Simulation summary

Formula	Space group	Functional	Reflectivity for light of wavelength 450 nm [%]	Reflectivity for light of wavelength 550 nm [%]	Reflectivity for light of wavelength 633 nm [%]	Reflectivity for light of wavelength 650 nm [%]
monoclinic PdCu6Zn2	C2/m, monoclinic	r²SCAN	55	66	81	84